Task: estimate the r²SCAN+U+rVV10 shifted to the HSE06 gap result for VS₂O₈ [C2/m].
Answer: refractive index at long wavelengths 1.89, electronic permittivity 3.57, refractive index at 589 nm 1.97, birefringence at long wavelengths 0.382, birefringence at 589 nm 0.472 and Abbe number 12

Q: What does r²SCAN+rVV10 shifted to the HSE06 gap give for MgGaAlSe4 [I-4]?
A: The refractive index at long wavelengths is 2.35, the electronic permittivity is 5.54, the refractive index at 589 nm is 2.48, the birefringence at long wavelengths is 0.003, the birefringence at 589 nm is 0.011 and the Abbe number is 14.

Q: What does r²SCAN shifted to the HSE06 gap give for CuMg4O5 [C2/m]?
A: The refractive index at long wavelengths is 1.85, the electronic permittivity is 3.43, the refractive index at 589 nm is 1.91, the birefringence at long wavelengths is 0.330, the birefringence at 589 nm is 0.433 and the Abbe number is 17.

Q: What does r²SCAN shifted to the HSE06 gap give for ZnAgPS₄ [Pna2₁]?
A: The refractive index at long wavelengths is 2.40, the electronic permittivity is 5.74, the refractive index at 589 nm is 2.51, the birefringence at long wavelengths is 0.039, the birefringence at 589 nm is 0.049 and the Abbe number is 17.

Task: estimate the r²SCAN+rVV10 shifted to the HSE06 gap result for Ca₂GeSe₄ [Ama2].
Answer: refractive index at long wavelengths 2.47, electronic permittivity 6.10, refractive index at 589 nm 2.64, birefringence at long wavelengths 0.073, birefringence at 589 nm 0.084 and onset of direct absorption at 1 per μm 3.26 eV

Q: What does r²SCAN shifted to the HSE06 gap give for Li4P4O8N4H4·4H2O [P-1]?
A: The refractive index at long wavelengths is 1.55, the electronic permittivity is 2.40, the refractive index at 589 nm is 1.56, the birefringence at long wavelengths is 0.030, the birefringence at 589 nm is 0.030 and the Abbe number is 75.

Q: What does r²SCAN+rVV10 shifted to the HSE06 gap give for C₄H₁₀K₂O₁₂P₄Zn₂ [P1̄]?
A: The refractive index at long wavelengths is 1.61, the electronic permittivity is 2.58, the refractive index at 589 nm is 1.62, the birefringence at long wavelengths is 0.028, the birefringence at 589 nm is 0.029 and the Abbe number is 70.

Task: estimate the r²SCAN shifted to the HSE06 gap result for Na3Sn2ClF6 [R-3c].
Answer: refractive index at long wavelengths 1.71, electronic permittivity 2.94, refractive index at 589 nm 1.77, birefringence at long wavelengths 0.147, birefringence at 589 nm 0.189 and Abbe number 18

Q: What does r²SCAN shifted to the HSE06 gap give for ZrSrNa₂F₈ [I4̄]?
A: The refractive index at long wavelengths is 1.45, the electronic permittivity is 2.10, the refractive index at 589 nm is 1.46, the birefringence at long wavelengths is 0.007, the birefringence at 589 nm is 0.008 and the Abbe number is 89.

Task: estimate the r²SCAN shifted to the HSE06 gap result for EuKP₄O₁₂ [P2₁/c].
Answer: refractive index at long wavelengths 1.57, electronic permittivity 2.46, refractive index at 589 nm 1.58, birefringence at long wavelengths 0.023, birefringence at 589 nm 0.028 and Abbe number 51

Task: estimate the r²SCAN shifted to the HSE06 gap result for Cr₂Tl₂O₇ [P1̄].
Answer: refractive index at long wavelengths 2.22, electronic permittivity 4.92, refractive index at 589 nm 2.36, birefringence at long wavelengths 0.156, birefringence at 589 nm 0.215 and Abbe number 10

Q: What does r²SCAN+rVV10 shifted to the HSE06 gap give for SnHg₃Te₂F₆ [P3̄m1]?
A: The refractive index at long wavelengths is 2.30, the electronic permittivity is 5.30, the refractive index at 589 nm is 2.49, the birefringence at long wavelengths is 0.100, the birefringence at 589 nm is 0.119 and the Abbe number is 8.9.

Q: What does r²SCAN+rVV10 shifted to the HSE06 gap give for LiFr₂SbCl₆ [Fm3̄m]?
A: The refractive index at long wavelengths is 1.94, the electronic permittivity is 3.75, the refractive index at 589 nm is 2.00, the Abbe number is 19, the onset of direct absorption at 1 per μm is 4.14 eV and the calculated onset above band gap is 0.40 eV.

Task: estimate the r²SCAN+rVV10 shifted to the HSE06 gap result for C₁₁H₈Br₂ [P1̄].
Answer: refractive index at long wavelengths 1.95, electronic permittivity 3.81, refractive index at 589 nm 2.05, birefringence at long wavelengths 0.510, birefringence at 589 nm 0.630 and Abbe number 12

Task: estimate the r²SCAN+rVV10 shifted to the HSE06 gap result for ZrLiKTe₃ [P2₁/m].
Answer: refractive index at long wavelengths 2.95, electronic permittivity 8.70, refractive index at 589 nm 3.54, birefringence at long wavelengths 0.603, birefringence at 589 nm 0.903 and onset of direct absorption at 1 per μm 1.10 eV

Task: estimate the r²SCAN+U shifted to the HSE06 gap result for Na2CeNpBr8 [P-1].
Answer: refractive index at long wavelengths 1.73, electronic permittivity 3.00, refractive index at 589 nm 1.76, birefringence at long wavelengths 0.075, birefringence at 589 nm 0.087 and Abbe number 32

Task: estimate the r²SCAN shifted to the HSE06 gap+SOC result for Cu₂TlCsI₄ [I222].
Answer: refractive index at long wavelengths 2.07, electronic permittivity 4.27, refractive index at 589 nm 2.17, birefringence at long wavelengths 0.079, birefringence at 589 nm 0.086 and Abbe number 13

Task: estimate the r²SCAN+U shifted to the HSE06 gap result for Y2CrO5 [Pnma].
Answer: refractive index at long wavelengths 2.01, electronic permittivity 4.04, refractive index at 589 nm 2.06, birefringence at long wavelengths 0.017, birefringence at 589 nm 0.018 and Abbe number 27

Q: What does r²SCAN+U shifted to the HSE06 gap give for KCrC₂O₆ [R3̄]?
A: The refractive index at long wavelengths is 1.71, the electronic permittivity is 2.93, the refractive index at 589 nm is 1.74, the birefringence at long wavelengths is 0.224, the birefringence at 589 nm is 0.243 and the Abbe number is 35.

Q: What does r²SCAN+U shifted to the HSE06 gap give for CrSn2V3(PO4)6 [P1]?
A: The refractive index at long wavelengths is 2.02, the electronic permittivity is 4.07, the refractive index at 589 nm is 1.98, the birefringence at long wavelengths is 0.196, the birefringence at 589 nm is 0.319 and the onset of direct absorption at 1 per μm is 1.49 eV.

Q: What does r²SCAN+U shifted to the HSE06 gap give for MnNaP₂O₇ [P2₁]?
A: The refractive index at long wavelengths is 1.70, the electronic permittivity is 2.91, the refractive index at 589 nm is 1.75, the birefringence at long wavelengths is 0.075, the birefringence at 589 nm is 0.094 and the Abbe number is 18.

Q: What does r²SCAN shifted to the HSE06 gap give for MgCa₃Li₂Si₂N₆ [C2/m]?
A: The refractive index at long wavelengths is 2.08, the electronic permittivity is 4.32, the refractive index at 589 nm is 2.14, the birefringence at long wavelengths is 0.011, the birefringence at 589 nm is 0.016 and the Abbe number is 26.

Q: What does r²SCAN+rVV10 shifted to the HSE06 gap give for In4Te3 [Pnnm]?
A: The refractive index at long wavelengths is 4.04, the electronic permittivity is 16.4, the refractive index at 589 nm is 4.61, the birefringence at long wavelengths is 0.402, the birefringence at 589 nm is 0.369 and the onset of direct absorption at 1 per μm is 0.51 eV.

Task: estimate the r²SCAN shifted to the HSE06 gap result for Li2BaZrF8 [I-4].
Answer: refractive index at long wavelengths 1.50, electronic permittivity 2.26, refractive index at 589 nm 1.51, birefringence at long wavelengths 0.008, birefringence at 589 nm 0.009 and Abbe number 88

Q: What does r²SCAN shifted to the HSE06 gap give for Li3Mg2ReO6 [C2/m]?
A: The refractive index at long wavelengths is 2.10, the electronic permittivity is 4.39, the birefringence at long wavelengths is 0.331, the birefringence at 589 nm is 1.915, the onset of direct absorption at 1 per μm is 1.80 eV and the calculated onset above band gap is 0.09 eV.

Task: estimate the r²SCAN+rVV10 shifted to the HSE06 gap result for C₂₄H₁₆CuF₆O₄ [P1̄].
Answer: refractive index at long wavelengths 1.78, electronic permittivity 3.18, refractive index at 589 nm 1.85, birefringence at long wavelengths 0.477, birefringence at 589 nm 0.589 and Abbe number 13

Q: What does r²SCAN+rVV10 shifted to the HSE06 gap give for ZrZnBa₂S₅ [Cmc2₁]?
A: The refractive index at long wavelengths is 2.44, the electronic permittivity is 5.98, the refractive index at 589 nm is 2.64, the birefringence at long wavelengths is 0.147, the birefringence at 589 nm is 0.222 and the onset of direct absorption at 1 per μm is 2.23 eV.

Q: What does r²SCAN shifted to the HSE06 gap give for Na2Ag2CuCl6 [C2/m]?
A: The refractive index at long wavelengths is 2.09, the electronic permittivity is 4.35, the refractive index at 589 nm is 2.31, the birefringence at long wavelengths is 0.292, the birefringence at 589 nm is 0.342 and the onset of direct absorption at 1 per μm is 1.74 eV.

Q: What does r²SCAN+rVV10 shifted to the HSE06 gap give for Ruddlesden–Popper Pb₂Cs₃Br₇?
A: The refractive index at long wavelengths is 1.97, the electronic permittivity is 3.87, the refractive index at 589 nm is 2.10, the birefringence at long wavelengths is 0.045, the birefringence at 589 nm is 0.109 and the onset of direct absorption at 1 per μm is 2.59 eV.

Task: estimate the r²SCAN+U+rVV10 shifted to the HSE06 gap result for FeCd₂Rb₃Cl₉ [C2/m].
Answer: refractive index at long wavelengths 1.79, electronic permittivity 3.19, refractive index at 589 nm 1.82, birefringence at long wavelengths 0.006, birefringence at 589 nm 0.007 and Abbe number 29

Q: What does r²SCAN shifted to the HSE06 gap+SOC give for CdPb₂Cs₃Br₉ [P3̄m1]?
A: The refractive index at long wavelengths is 2.05, the electronic permittivity is 4.22, the refractive index at 589 nm is 2.24, the birefringence at long wavelengths is 0.001, the birefringence at 589 nm is 0.008 and the onset of direct absorption at 1 per μm is 2.70 eV.

Q: What does r²SCAN shifted to the HSE06 gap give for PuCaSr₂O₆ [P2₁/c]?
A: The refractive index at long wavelengths is 1.98, the electronic permittivity is 3.90, the refractive index at 589 nm is 2.03, the birefringence at long wavelengths is 0.030, the birefringence at 589 nm is 0.038 and the onset of direct absorption at 1 per μm is 2.91 eV.